[HSE06] Cu4O3 (space group I41/amd), point defect Br_O (site 1 of 2), site fraction 1/12 (remark: doubtful: it includes the strain energy of another functional's geometry): substitution energy = 3.47 eV